DFT results

the P_Ge–H complex near the Ge(001)/GeO2 interface (3.6 Å into the Ge from interface 1) was studied in HISS (remark: one site in one model; not checked against measurements), where its E_bind of H (isolated-atom reference, positive = stable against loss of the atom), same charge +1 with and without the atom equals 1.07 eV, its E_bind of H (isolated-atom reference, positive = stable against loss of the atom), same charge 0 with and without the atom equals 1.97 eV, its E_b vs. free H atom (E_F = E_V of Ge, positive if bound) equals 1.13 eV, its E_b vs. free H atom (E_F at Ge midgap, positive if bound) equals 1.59 eV and its energy gained on binding a free hydrogen atom when the Fermi level lies at the conduction band minimum of germanium equals 1.79 eV.